Simulation summary

We ran DFT-r2SCAN on a Ta$_{2}$NbN$_{3}$(10-10) slab (space group No. 190) (4.5 Å film) and found that its DOS near E$_{F}$ (about ±0.2 eV) is 0.779 states/eV per atom.
We ran DFT-PBEsol on an AlCo(11-20) slab (space group No. 187) (4.1 Å film) and found that its net spin moment is 0.39 μB/atom.
When a 2D slab of Sb$_{4}$Se$_{3}$S$_{3}$ is calculated with DFT-r2SCAN (remark: doubtful), the IP is 5.96 eV.
We ran EAM (force field) on a CoPtAgAl(110) slab (space group No. 216) (6.4 Å film) and found that its E$_{surf}$ is 1.38 J/m2.
When an Al atom occupying a Cd lattice site in CdZnSn$_{2}$O$_{6}$ (space group No. 146) (1 in 4) is calculated with DFT (LDA), the unit cell dimension a is 5.352 Å, the c is 14.07 Å, the average distance from the impurity site to the 6 nearest atoms is 2.009 Å and the relative change in mean atomic volume is -1.681 %.
We ran PBE+D3(BJ) on Hf$_{3}$Se$_{5}$Te (space group No. 146) and found that its unit cell dimension a is 6.490 Å, its c is 18.63 Å, its density ρ is 7.755 g/cm^3, its mean nearest-neighbor separation is 2.688 Å and its average interlayer spacing is 6.210 Å.
We ran DFT-PBEsol on VW$_{2}$Si$_{6}$ (space group No. 71) and found that its mean atomic volume is 13.2 A^3/atom.
We ran r2SCAN+rVV10 on a free-standing 2D crystal of MoTiPdS6 (space group Cm, monoclinic) (1 layer) and found that its DOS near E$_{F}$ (about ±0.2 eV) is 0.227 states/eV per atom.